First-principles data

crystal  space group  theory  result
vacancy-ordered double perovskite Cs2HfCl6  -  an optimally tuned hybrid (PBE-based, with a spin-orbit correction)  computed excess of the least direct gap over the band gap, by the optimally tuned hybrid 0.00 eV
TiNbO3N  P-1  r²SCAN  electronic permittivity by r2SCAN 8.15